Simulation summary

We ran r2SCAN+rVV10 with HSE06 band edges on Cs-site K in CsOH·3H2O in P21/c (under the most favorable growth conditions for the defect) and found that its formation energy with Fermi level at valence band top (charge +1) is -1.63 eV, its formation energy with Fermi level at valence band top (charge 0) is 0.26 eV and its formation energy with Fermi level at valence band top (charge -1) is 7.33 eV.
When La-site Zr in monoclinic lanthanum tantalate is calculated with r2SCAN with HSE06 band edges (remark: further charges may be stable), the unpaired electrons (charge +2) is 1, the unpaired electrons (charge +1) is 0.00 and the unpaired electrons (charge 0) is 1.
When an O vacancy in ThOSe (thorium oxyselenide) in P4/nmm is calculated with r2SCAN with HSE06 band edges (remark: further charges may be stable), the zero phonon line (electron capture at charge +2) is 0.81 eV, the relaxation energy (electron capture at charge +2) is 0.50 eV, the mean phonon energy (electron capture at charge +2) is 23 meV, the lower bound on the Huang Rhys factor (electron capture at charge +2) is 21.4 and the classical barrier to nonradiative capture (electron capture at charge +2) is 0.05 eV.
We ran r2SCAN meta-GGA on the (100) facet of Dy2CoGa8 in P4/mmm (Dy2CoGa3 termination above 5 Ga) and found that its work function is 3.6 eV.
We ran r2SCAN meta-GGA on a random substitutional alloy of Sr4Ir0.75Pd0.25O6 in R-3c and found that its mean nearest neighbour distances (Ir–O) is 2.06 Å and its mean nearest neighbour distances (Pd–O) is 2.06 Å.
We ran r2SCAN meta-GGA on a random substitutional alloy of PdSiSn (25% Sn) in Pnma and found that its mean nearest neighbour distances (Pd–Si) is 2.53 Å, its mean nearest neighbour distances (Pd–Sn) is 2.70 Å, its mean nearest neighbour distances (Si–Si) is 2.89 Å, its mean nearest neighbour distances (Si–Sn) is 2.98 Å and its mean nearest neighbour distances (Sn–Sn) is 3.02 Å.
We ran r2SCAN meta-GGA on the (100) facet of MgCo2Si in P4/mmm (MgSi termination above 2 Co) and found that its work function is 3.4 eV.
When the (101) facet of SrIrIn5 in P4/mmm (half a layer of Sr termination above In) is calculated with r2SCAN meta-GGA, the work function is 3.0 eV.
We ran r2SCAN with HSE06 band edges on an interstitial H atom in zircon-type scandium vanadate in I41/amd (remark: further charges may be stable) and found that its zero phonon line (hole capture at charge 0) is 3.15 eV, its relaxation energy (hole capture at charge 0) is 0.95 eV, its mean phonon energy (hole capture at charge 0) is 82 meV, its lower bound on the Huang Rhys factor (hole capture at charge 0) is 11.6, its classical barrier to nonradiative capture (hole capture at charge 0) is 1.27 eV and its emission peak if radiative (hole capture at charge 0) is 2.20 eV.
We ran DD-RSH-CAM on As vacancy in ZnGa2SiAs4 in I-42m (remark: further charges may be stable) and found that its transition level above valence band (+1/0) is 0.75 eV, its transition level below conduction band (+1/0) is 1.04 eV, its transition level above valence band (0/-1) is 0.92 eV, its transition level below conduction band (0/-1) is 0.87 eV, its transition level above valence band (-1/-3) is 1.52 eV and its transition level below conduction band (-1/-3) is 0.27 eV.
When O-site N in La2SiO5 (lanthanum oxyorthosilicate) in C2/c (at (0.2, 0.44, 0.43), Wyckoff 8f) is calculated with r2SCAN with HSE06 band edges, the emission width at 300 K (electron capture at charge 0) is 0.70 eV.
When a Se vacancy in ordered Sr0.5Ca0.5Se in P4/nmm (Wyckoff 2c, x = 0.25, y = 0.25, z = 0.38) is calculated with DD-RSH-CAM (remark: further charges may be stable), the transition level above valence band (+2/+1) is 1.99 eV, the transition level below conduction band (+2/+1) is 1.63 eV, the transition level above valence band (+1/0) is 2.94 eV and the transition level below conduction band (+1/0) is 0.69 eV.